DFT results

Compound  Space group  System  Functional  Frequency of the lowest Γ-point optical mode (negative values denote imaginary frequencies) [cm⁻¹]
Ta2CoAl3  R-3m  +1% uniaxial strain along [11-20]  DFT-PBEsol  102.1